{"formula": "amorphous InGaZnO4 of low density (5.24 g/cm³)", "case": "In atom (with a share of the trapped electrons; neighbours O at 2.08, 2.15 and 2.33 Å; nearest metal Zn at 2.64 Å; 1.46 Å from the defect) at an O vacancy holding one H (charge -1; as H on metal; the missing O was bonded to 1 In, 1 Ga and 1 Zn; nearest metals In at 1.5 Å, Ga at 1.7 Å, Zn at 1.9 Å, Zn at 3.4 Å and Zn at 3.4 Å)", "xc": "LAK ΔSCF on r2SCAN geometries", "remark": "not checked against measurements; a learned potential made the glass; metals trap two of the electrons, and in HSE06 such forms are almost never as stable as charge +1; without the cell's charged background, about 0.2 eV higher per unit of positive charge", "ΔEB(In 3d) with respect to the pristine-film In average [eV]": -0.39}